compound, symmetry, system, method, remark, bulk modulus [GPa], measured
Ta6WMo, I4/mmm, -, EAM (force field), -, 209, -
HfS₂, "R3̄m, #166", -, LDA, -, 41, HfS2 (P-3m1): bulk modulus = 31.9 GPa
NpN₂, "Fm3̄m, #225", -, GGA-PBEsol, -, 265, -
Mn5In2Al, I4/mmm, -, MACE-MPA-0 (machine-learned potential), doubtful: it relaxed to a cell whose proportions differ from the given one's by over 8%, 103, -
W₂MoS₄Te₂, "Cm, #8", -, PET-MAD-S 1.6+D3(BJ) (machine-learned potential), -, 40, -
BaPbGa4O8, Pm, -, SevenNet-l3i5 (machine-learned potential), -, 63, -
Fe₇Pt, "Pmmm, #47", at the lattice parameters of Fe₇Ni, GGA-PBEsol, -, 256, -
Ti₃Cr₂N₄, "C2/m, #12", at 4 gigapascals, PET-OMAD-S (machine-learned potential), -, 244, -
ordered Ga₀.₅Al₀.₅P, "C2/m, #12", -, GGA-PBEsol, -, 78, -
TiTa2Mo, Immm, -, r²SCAN, -, 187, -
ZrAg₅, "P4/mmm, #123", -, EAM (force field), -, 99, -
Ag₇Pt, "C2/m, #12", -, r²SCAN, -, 118, -
TiAuGa, P-6m2, -, PET-MAD-S 1.6 (machine-learned potential), doubtful: it relaxed to a cell whose proportions differ from the given one's by over 8%, 129, -
Hf₃MoCo₂Ge₃, "Amm2, #38", -, r²SCAN, -, 182, -
MnHg₃Se₄, "P4̄3m, #215", -, MACE-MPA-0 (machine-learned potential), -, 41, -
BaMg₅Ga₂, "Immm, #71", -, SevenNet-0 (machine-learned potential), -, 32, -
Sr₄Ni₃P, "Pmm2, #25", -, PET-OMat-S (machine-learned potential), -, 32, -
Co3Pd2Ni3, P3m1, -, MACE-MPA-0 (machine-learned potential), -, 192, -
CsSnPBr₆, "P312, #149", -, PET-OMat-S (machine-learned potential), -, 10, -
CaLaAgSe₃, "P2₁/m, #11", -, PET-MAD-S 1.6 (machine-learned potential), -, 47, -
Y₂AsBi, "P4/mmm, #123", -, BLYP, -, 60, -
Al₃PO₇, "R3m, #160", -, GGA-PBEsol, -, 179, -
Sc₂TaMn, "Imm2, #44", -, GGA-PBEsol, -, 108, -
orthorhombic MoGe₂, -, -, GGA-PBEsol, -, 176, -